Calculated properties

At the r2SCAN level, orthorhombic Cu2AlBS4 in Pmn2_1, no. 31 shows a computed band gap Eg of 1.94 eV.
At the r2SCAN+U level, Co2SiO4 in Fd-3m shows a computed band gap Eg of 2.70 eV.
According to HSE06, KCdP in P4/nmm has a computed band gap Eg of 1.27 eV.
At the r2SCAN+D4 level, SbIBr2Cl6 in C2 shows a computed band gap Eg of 1.83 eV.